Simulation summary

According to r2SCAN, MgHf2ZrN4 (Imma) has an unscreened Drude plasma energy of 5.75 eV, an unscreened plasma energy (minimum over polarisation directions) of 5.65 eV, a first (lowest) plasmon energy of 2.52 eV, a width of the transparent region above the plasmon frequency of 0.00 eV, a −ε1/ε2 at 633 nm of 1.5 and a solar absorptance αs (opaque) of 36 %.
At the r2SCAN+U level, 4H hexagonal perovskite BaCrO3 shows an unscreened Drude plasma energy of 1.41 eV, an unscreened plasma energy (minimum over polarisation directions) of 1.25 eV, a solar absorptance αs (opaque) of 82 %, a VLT (10 nm film) of 86 %, a spectral extent of optical hyperbolicity of 0.00 eV and an average interband ε₂ between 800 and 2500 nm of 4.1.
At the r2SCAN+rVV10 level, LaSnSb2 (P4/nmm) shows an unscreened Drude plasma energy of 4.98 eV, an unscreened plasma energy (minimum over polarisation directions) of 2.94 eV, a first (lowest) plasmon energy of 14.30 eV, a −ε1/ε2 at 633 nm of 0.28, a solar absorptance αs (opaque) of 35 % and a VLT (10 nm film) of 25 %.
According to r2SCAN, InNb3S6 (P63/mcm) has an unscreened Drude plasma energy of 2.25 eV, an unscreened plasma energy (minimum over polarisation directions) of 2.19 eV, a first (lowest) plasmon energy of 20.14 eV, a solar absorptance αs (opaque) of 65 %, a VLT (10 nm film) of 36 % and a spectral extent of optical hyperbolicity of 0.00 eV.
At the r2SCAN level, NiAgAu2 (P4/mmm) shows an unscreened Drude plasma energy of 3.69 eV, an unscreened plasma energy (minimum over polarisation directions) of 3.50 eV, a −ε1/ε2 at 633 nm of 0.57, a solar absorptance αs (opaque) of 31 %, a VLT (10 nm film) of 27 % and a spectral extent of optical hyperbolicity of 0.00 eV.
At the r2SCAN level, Ti3NbIn2 (Cmmm) shows an unscreened Drude plasma energy of 1.96 eV, an unscreened plasma energy (minimum over polarisation directions) of 1.78 eV, a first (lowest) plasmon energy of 14.72 eV, a solar absorptance αs (opaque) of 43 %, a VLT (10 nm film) of 21 % and a spectral extent of optical hyperbolicity of 0.00 eV.
At the r2SCAN level, Ca4PdGe (C2/c) shows an unscreened Drude plasma energy of 2.28 eV, an unscreened plasma energy (minimum over polarisation directions) of 1.83 eV, a first (lowest) plasmon energy of 10.53 eV, a −ε1/ε2 at 633 nm of 0.23, a solar absorptance αs (opaque) of 48 % and a VLT (10 nm film) of 38 %.
At the r2SCAN level, Ti6TaMo2 (C2/m) shows an unscreened Drude plasma energy of 3.62 eV, an unscreened plasma energy (minimum over polarisation directions) of 2.59 eV, a first (lowest) plasmon energy of 14.45 eV, a −ε1/ε2 at 633 nm of 0.07, a solar absorptance αs (opaque) of 39 % and a VLT (10 nm film) of 22 %.
At the r2SCAN level, Er3Rh3Ga8 (Immm) shows an unscreened Drude plasma energy of 3.20 eV, an unscreened plasma energy (minimum over polarisation directions) of 2.39 eV, a first (lowest) plasmon energy of 14.44 eV, a solar absorptance αs (opaque) of 44 %, a VLT (10 nm film) of 24 % and a spectral extent of optical hyperbolicity of 0.00 eV.
According to r2SCAN, NiTeSe2 (R-3m) has an unscreened Drude plasma energy of 4.01 eV, an unscreened plasma energy (minimum over polarisation directions) of 2.11 eV, a first (lowest) plasmon energy of 19.53 eV, a −ε1/ε2 at 633 nm of 0.36, a solar absorptance αs (opaque) of 35 % and a VLT (10 nm film) of 31 %.
At the r2SCAN level, Ca2Ag2Ga (C2/m) shows an unscreened Drude plasma energy of 3.48 eV, an unscreened plasma energy (minimum over polarisation directions) of 2.61 eV, a first (lowest) plasmon energy of 10.60 eV, a −ε1/ε2 at 633 nm of 0.69, a solar absorptance αs (opaque) of 31 % and a VLT (10 nm film) of 35 %.
According to r2SCAN, MgIrGe (P-62m) has an unscreened Drude plasma energy of 4.65 eV, an unscreened plasma energy (minimum over polarisation directions) of 3.62 eV, a first (lowest) plasmon energy of 3.60 eV, a width of the transparent region above the plasmon frequency of 0.00 eV, a solar absorptance αs (opaque) of 44 % and a VLT (10 nm film) of 26 %.
At the r2SCAN level, Nb3Ni3Rh2 (Pmmm) shows an unscreened Drude plasma energy of 4.26 eV, an unscreened plasma energy (minimum over polarisation directions) of 3.79 eV, a first (lowest) plasmon energy of 9.53 eV, a −ε1/ε2 at 633 nm of 0.04, a solar absorptance αs (opaque) of 34 % and a VLT (10 nm film) of 11 %.
According to r2SCAN+rVV10, Te (R-3m) has an unscreened Drude plasma energy of 10.98 eV, an unscreened plasma energy (minimum over polarisation directions) of 10.60 eV, a first (lowest) plasmon energy of 5.45 eV, a −ε1/ε2 at 633 nm of 14, a solar absorptance αs (opaque) of 3 % and a VLT (10 nm film) of 29 %.
According to r2SCAN, ZrTi2Te (Cmcm) has an unscreened Drude plasma energy of 2.05 eV, an unscreened plasma energy (minimum over polarisation directions) of 1.89 eV, a first (lowest) plasmon energy of 17.95 eV, a solar absorptance αs (opaque) of 44 %, a VLT (10 nm film) of 24 % and a spectral extent of optical hyperbolicity of 0.00 eV.
According to r2SCAN+rVV10, tin sesquiselenide (R-3c) has an unscreened Drude plasma energy of 2.57 eV, an unscreened plasma energy (minimum over polarisation directions) of 2.22 eV, a first (lowest) plasmon energy of 1.28 eV, a width of the transparent region above the plasmon frequency of 0.00 eV, a solar absorptance αs (opaque) of 59 % and a VLT (10 nm film) of 34 %.
According to r2SCAN, Cr3Mn (Immm) has an unscreened Drude plasma energy of 3.27 eV, an unscreened plasma energy (minimum over polarisation directions) of 2.61 eV, a first (lowest) plasmon energy of 15.46 eV, a solar absorptance αs (opaque) of 51 %, a VLT (10 nm film) of 32 % and a spectral extent of optical hyperbolicity of 0.00 eV.
At the r2SCAN level, In12GaBi3 (P4/mmm) shows an unscreened Drude plasma energy of 6.48 eV, an unscreened plasma energy (minimum over polarisation directions) of 6.38 eV, a first (lowest) plasmon energy of 11.19 eV, a −ε1/ε2 at 633 nm of 1.4, a solar absorptance αs (opaque) of 15 % and a VLT (10 nm film) of 13 %.
According to r2SCAN, SrCuZnGa2 (I-4m2) has an unscreened Drude plasma energy of 5.86 eV, an unscreened plasma energy (minimum over polarisation directions) of 5.66 eV, a first (lowest) plasmon energy of 12.59 eV, a −ε1/ε2 at 633 nm of 0.43, a solar absorptance αs (opaque) of 36 % and a VLT (10 nm film) of 34 %.
According to r2SCAN, Hf2ZnC (R3m) has an unscreened Drude plasma energy of 3.98 eV, an unscreened plasma energy (minimum over polarisation directions) of 2.54 eV, a first (lowest) plasmon energy of 17.06 eV, a −ε1/ε2 at 633 nm of 0.30, a solar absorptance αs (opaque) of 46 % and a VLT (10 nm film) of 42 %.
According to r2SCAN, SrBiO3 (R-3c) has an unscreened Drude plasma energy of 3.46 eV, a first (lowest) plasmon energy of 1.55 eV, an interband absorption onset energy of 2.57 eV, a width of the transparent region above the plasmon frequency of 1.02 eV, a solar absorptance αs (opaque) of 62 % and a VLT (10 nm film) of 94 %.
According to r2SCAN, Mg2Zn (Pnma) has an unscreened Drude plasma energy of 6.67 eV, an unscreened plasma energy (minimum over polarisation directions) of 6.52 eV, a first (lowest) plasmon energy of 11.61 eV, a −ε1/ε2 at 633 nm of 1.6, a solar absorptance αs (opaque) of 16 % and a VLT (10 nm film) of 16 %.
According to r2SCAN, LiCeGe2 (Pnma) has an unscreened Drude plasma energy of 1.76 eV, an unscreened plasma energy (minimum over polarisation directions) of 1.36 eV, a first (lowest) plasmon energy of 14.46 eV, a solar absorptance αs (opaque) of 54 %, a VLT (10 nm film) of 25 % and a spectral extent of optical hyperbolicity of 0.00 eV.
According to r2SCAN, Pt2RhGa (P4/mmm) has an unscreened Drude plasma energy of 5.67 eV, an unscreened plasma energy (minimum over polarisation directions) of 5.11 eV, a first (lowest) plasmon energy of 21.30 eV, a solar absorptance αs (opaque) of 38 %, a VLT (10 nm film) of 16 % and a spectral extent of optical hyperbolicity of 0.00 eV.
At the r2SCAN level, Ba2Pt3Ga5 (Ibam) shows an unscreened Drude plasma energy of 2.99 eV, an unscreened plasma energy (minimum over polarisation directions) of 2.26 eV, a first (lowest) plasmon energy of 12.05 eV, a −ε1/ε2 at 633 nm of 0.44, a solar absorptance αs (opaque) of 40 % and a VLT (10 nm film) of 33 %.
At the r2SCAN level, LaNi2Ir (R-3m) shows an unscreened Drude plasma energy of 3.22 eV, an unscreened plasma energy (minimum over polarisation directions) of 2.29 eV, a first (lowest) plasmon energy of 9.00 eV, a −ε1/ε2 at 633 nm of 0.14, a solar absorptance αs (opaque) of 42 % and a VLT (10 nm film) of 23 %.
At the r2SCAN level, Ca2Cu3ZnGe4 (P-4m2) shows an unscreened Drude plasma energy of 5.22 eV, an unscreened plasma energy (minimum over polarisation directions) of 3.97 eV, a first (lowest) plasmon energy of 14.54 eV, a −ε1/ε2 at 633 nm of 0.55, a solar absorptance αs (opaque) of 39 % and a VLT (10 nm film) of 46 %.
According to r2SCAN, Hf6InSb2 (P-62m) has an unscreened Drude plasma energy of 2.28 eV, an unscreened plasma energy (minimum over polarisation directions) of 1.50 eV, a first (lowest) plasmon energy of 17.39 eV, a −ε1/ε2 at 633 nm of 0.01, a solar absorptance αs (opaque) of 45 % and a VLT (10 nm film) of 22 %.
At the r2SCAN level, MgHfNi2 (Fm-3m) shows an unscreened Drude plasma energy of 5.84 eV, a first (lowest) plasmon energy of 14.46 eV, a solar absorptance αs (opaque) of 39 %, a VLT (10 nm film) of 39 % and an average interband ε₂ between 800 and 2500 nm of 21.
At the r2SCAN level, Sr2Au4Zn3Si (P-4m2) shows an unscreened Drude plasma energy of 4.30 eV, an unscreened plasma energy (minimum over polarisation directions) of 2.97 eV, a first (lowest) plasmon energy of 8.87 eV, a −ε1/ε2 at 633 nm of 0.52, a solar absorptance αs (opaque) of 30 % and a VLT (10 nm film) of 23 %.
According to r2SCAN, Ca2IrPdN (P4/mmm) has an unscreened Drude plasma energy of 4.58 eV, an unscreened plasma energy (minimum over polarisation directions) of 2.60 eV, a first (lowest) plasmon energy of 11.64 eV, a −ε1/ε2 at 633 nm of 0.45, a solar absorptance αs (opaque) of 38 % and a VLT (10 nm film) of 35 %.
According to r2SCAN, Ca2Cu2Zn (C2/c) has an unscreened Drude plasma energy of 4.00 eV, an unscreened plasma energy (minimum over polarisation directions) of 3.63 eV, a first (lowest) plasmon energy of 11.01 eV, a −ε1/ε2 at 633 nm of 1.2, a solar absorptance αs (opaque) of 26 % and a VLT (10 nm film) of 40 %.